{"compound": "Nb3CrMn2Ge3", "space_group": "Amm2", "method": "LDA", "maximum local magnetic moment [μ_B]": 1.25, "saturation magnetisation μ_0M_s [T]": 0.00, "absolute value of the spin polarization at E_F [%]": 0.00}
{"compound": "Cu5InTe4", "space_group": "P-1", "method": "r²SCAN+rVV10", "ΔH_f [eV atom⁻¹]": -0.14}
{"compound": "Fe2MnAl", "space_group": "I4/mmm", "method": "r²SCAN", "ρ_calc [g/cm^3]": 6.36, "decomposition energy ΔE_d (compound minus competing phases) [meV/atom]": 86, "cohesive energy E_c [eV atom⁻¹]": 4.14, "DOS at E_F [per eV per atom]": 0.73}
{"compound": "InMo2N3", "space_group": "P6_3/mmc", "method": "r²SCAN", "ρ_calc [g/cm^3]": 8.17, "decomposition energy ΔE_d (compound minus competing phases) [meV/atom]": 0, "cohesive energy E_c [eV atom⁻¹]": 5.13, "DOS at E_F [per eV per atom]": 0.18}
{"compound": "Ca2FeAl2Si3O12(OH)", "space_group": "P21/m", "method": "r²SCAN+U", "energy gain ΔE of the lowest spin order identified, collinear or noncollinear, vs. the candidate's own order [meV per magnetic atom]": 0.0, "non-collinear energy gain ΔE at fixed cell and atomic positions [meV per magnetic atom]": 0.0, "noncollinear (NCL) energy gain ΔE vs. the lowest collinear (CL) state [meV per magnetic atom]": 0.0, "noncoplanar stabilization energy relative to the most stable coplanar or collinear spin configuration [meV per magnetic atom]": 0.0, "stabilisation of the most favourable collinear or non-collinear magnetic structure with respect to FM [meV per magnetic atom]": 9, "net magnetization after relaxing the spin orientations [T]": 0.00}
{"compound": "defect chalcopyrite HgAl2Se4", "space_group": "I-4", "measured": "bulk modulus 66 GPa (defect chalcopyrite)", "method": "r²SCAN", "bulk modulus K [GPa]": 38}
{"compound": "Al2MoO5", "space_group": "Pnnm", "method": "r²SCAN", "total magnetic moment per atom [Bohr magnetons per atom]": 0.00}
{"compound": "Hf2B", "space_group": "P6_3/mmc", "method": "r²SCAN", "mean atomic volume [Å³/atom]": 16.2}
{"compound": "K2Cu4Fe2S5", "space_group": "I4/mmm", "system": "double counting: fixed, bands: pbesol, kelvin: 600", "method": "PBEsol+DMFT at 600 K with a fixed double counting", "magnetic-ion share of the DMFT DOS at the gap edge where that share is smaller (0 if gapless or if a wide band sets the gap) [%]": 0.00}
{"compound": "Cu2AgSn", "space_group": "Pmmn", "method": "r²SCAN", "theoretical VBM–CBM gap [eV]": 0.00}
{"compound": "ScSbF6", "space_group": "Pna2_1", "method": "r²SCAN", "ρ_calc [g/cm^3]": 3.71, "decomposition energy ΔE_d (compound minus competing phases) [meV/atom]": 14, "cohesive energy E_c [eV atom⁻¹]": 4.84}
{"compound": "MgPdW2O8", "space_group": "P4_2/mmc", "method": "r²SCAN", "mean atomic volume [Å³/atom]": 26.0}
{"compound": "Li6Ni2CuN3", "space_group": "P-3m1", "system": "double counting: fixed, bands: r2scan, kelvin: 300", "method": "r²SCAN+DMFT at 300 K with a fixed double counting, paramagnetic", "DMFT-calculated electronic gap of the paramagnet [eV]": 0.0, "largest long-lived local moment along one axis in paramagnetic DMFT [μ_B]": 0.29, "largest instantaneous local magnetic moment along one axis from DMFT [μ_B]": 1.07}
{"compound": "Ge2MoO7", "space_group": "P2_1", "method": "r²SCAN+rVV10", "ρ_calc [g/cm^3]": 5.77, "cohesive energy E_c [eV atom⁻¹]": 5.35}
{"compound": "Ti2MoFe6", "space_group": "R-3m", "system": "(01-15) surface", "method": "r²SCAN", "E_surf [J/m²]": 2.69}
{"compound": "Cu3In3Ga2P2S6", "space_group": "Cm", "system": "(010) surface", "method": "r²SCAN+rVV10", "E_surf [J/m²]": 0.93}
{"compound": "SrCu2S2", "space_group": "I41/amd", "system": "(100) surface", "method": "r²SCAN", "E_surf [J/m²]": 0.43}
{"compound": "fcc Mg", "measured": "Mg (phase not stated): band gap 0 eV (a metal, no gap)", "method": "r²SCAN", "theoretical VBM–CBM gap [eV]": 0.00}
{"compound": "Ba3Ca2O5", "space_group": "C2/m", "method": "r²SCAN", "mean atomic volume [Å³/atom]": 17.9}
{"compound": "NaNi3O6", "space_group": "C2/m", "method": "r²SCAN+U+rVV10", "ΔH_f [eV atom⁻¹]": -1.01}
{"compound": "FeB3", "space_group": "C2/m", "method": "r²SCAN", "ΔH_f [eV atom⁻¹]": 0.00}
{"compound": "Mg2FeO3", "space_group": "P2_1/m", "method": "r²SCAN+U", "ΔH_f [eV atom⁻¹]": -2.50}
{"compound": "MnFe3N4", "space_group": "I-42m", "system": "(1 1 2) surface plane", "method": "r²SCAN", "E_surf [J/m²]": 1.32}
{"compound": "HfZr2N4", "space_group": "Pnma", "method": "r²SCAN", "total magnetic moment per atom [Bohr magnetons per atom]": 0.00}
{"compound": "BiCoGeO5", "space_group": "Pbam", "method": "r²SCAN+U+rVV10", "ΔH_f [eV atom⁻¹]": -1.54}
{"compound": "Zr8MnRu3O2", "space_group": "R-3m", "system": "double counting: fixed, bands: pbesol, kelvin: 600", "method": "PBEsol+DMFT at 600 K with a fixed double counting, paramagnetic", "DMFT-calculated electronic gap of the paramagnet [eV]": 0.0, "DMFT quasiparticle mass enhancement m*/m_b": 1.28, "Sommerfeld coefficient γ per formula unit from DMFT [mJ/(mol K²)]": 27.0, "DMFT local moment m_loc on long timescales [μ_B]": 1.31, "instantaneous local moment (DFT+DMFT) [μ_B]": 2.53}
{"compound": "Ta2CoB2", "space_group": "Immm", "system": "(0 1 0) surface plane", "method": "r²SCAN", "E_surf [J/m²]": 3.36}
{"compound": "BiAlRuTe5", "space_group": "Pnma", "method": "r²SCAN+rVV10", "total magnetic moment per atom [Bohr magnetons per atom]": 0.00}
{"compound": "Sr3MnO5", "space_group": "P4/nmm", "method": "r²SCAN+U", "mean atomic volume [Å³/atom]": 13.9}
{"compound": "Ni3Cu3Te", "space_group": "C2/m", "method": "r²SCAN", "remark": "the magnetic order is undecided", "total magnetic moment per atom [Bohr magnetons per atom]": 0.05}
{"compound": "SmAgUO5", "space_group": "P-1", "method": "r²SCAN", "ρ_calc [g/cm^3]": 7.85, "decomposition energy ΔE_d (compound minus competing phases) [meV/atom]": 14}
{"compound": "wurtzite InBi", "method": "r²SCAN+rVV10", "ρ_calc [g/cm^3]": 7.11, "decomposition energy ΔE_d (compound minus competing phases) [meV/atom]": 15, "cohesive energy E_c [eV atom⁻¹]": 2.62, "DOS at E_F [per eV per atom]": 0.02}